DFT results

## alpha-quartz GeO2 [P3121], Fe(i) diffusion, path: the lowest for long-range travel along one line, charge +2
hybrid DFT (HSE06) results
remark: a rival form or path lies close; the supercell may bias an open shell's anisotropy; not checked against measurements
biaxial strain sensitivity of the activation energy for migration, (001) plane, tension positive: -51 meV/%
smallest signed change in migration barrier per unit tensile strain over all orientations, uniaxial stress along [100]: -37 meV/%
max. dE_m/dε over orientations (uniaxial stress ∥ [100], tensile ε > 0): 12 meV/%

## rutile SnO2 [P42/mnm], V migration by the interstitial mechanism, path: the lowest for long-range travel along one line, charge +3
DFT (r2SCAN) results
remark: the supercell may bias an open shell's anisotropy; not checked against measurements
biaxial strain sensitivity of the activation energy for migration, (001) plane, tension positive: -49 meV/%
change in migration barrier per unit tensile strain, uniaxial stress along [100]: -10 meV/%

## zircon-type ZrSiO4, W(i) diffusion, path: the lowest for long-range travel along one line, charge +2
DFT (r2SCAN) results
remark: a change of spin could lower the barrier; the supercell may bias an open shell's anisotropy; not checked against measurements
biaxial strain sensitivity of the activation energy for migration, (001) plane, tension positive: -151 meV/%
smallest signed change in migration barrier per unit tensile strain over all orientations, uniaxial stress along [100]: -79 meV/%
max. dE_m/dε over orientations (uniaxial stress ∥ [100], tensile ε > 0): -65 meV/%

## α-Al2O3 [R-3c], Co(i) diffusion, path: the lowest for long-range travel along one line, charge +3
hybrid DFT (HSE06) results
remark: a change of spin could lower the barrier; the supercell may bias an open shell's anisotropy; not checked against measurements
biaxial strain sensitivity of the activation energy for migration, (001) plane, tension positive: -138 meV/%
smallest signed change in migration barrier per unit tensile strain over all orientations, uniaxial stress along [100]: -67 meV/%
max. dE_m/dε over orientations (uniaxial stress ∥ [100], tensile ε > 0): -37 meV/%

## monoclinic ZrO2 [P21/c], Co(i) diffusion, path: the lowest for long-range travel along one line, charge +2
DFT (r2SCAN) results
remark: a change of spin could lower the barrier; a rival form or path lies close; the supercell may bias an open shell's anisotropy; not checked against measurements
biaxial strain sensitivity of the activation energy for migration, (001) plane, tension positive: -95 meV/%
change in migration barrier per unit tensile strain, uniaxial stress along [100]: 12 meV/%